DFT results

Task: estimate the HSE06 hybrid DFT result for a random substitutional alloy of Cu2ZnGeS2Se2 (I-42m).
Answer: calculated band gap bowing parameter 0.11 eV

Q: What does HSE06 hybrid DFT give for a random substitutional alloy of Bi0.467Sb1.533Te3 (R-3m)?
A: The calculated band gap bowing parameter is 0.17 eV.

Task: estimate the HSE06 hybrid DFT result for a random substitutional alloy of Cu2HgGe0.6Sn0.4S4 (I-42m).
Answer: calculated band gap bowing parameter 0.05 eV

Task: estimate the HSE06 hybrid DFT result for a random substitutional alloy of Cd0.25Zn0.75GeAs2 (I-42d).
Answer: calculated band gap bowing parameter 0.25 eV